Computed values

Q: What does r2SCAN meta-GGA give for an O atom (bonded to 2 Ga and 1 Zn; 2.84 Å from the defect) at interstitial H (charge -1; as H on metal; nearest metals Ga at 1.7 Å, Ga at 2.0 Å, Zn at 2.9 Å, Ga at 2.9 Å and Ga at 3.4 Å) in amorphous InGaZnO₄ with a low mass density of 5.53 g cm⁻³ (remark: such values missed their lab check; a learned potential made the glass; usually not the lowest form at this charge; includes a lasting rearrangement of the glass)?
A: The oxygen-17 quadrupolar coupling C_Q is 5.82 MHz and the asymmetry parameter η of the electric field gradient tensor is 0.56.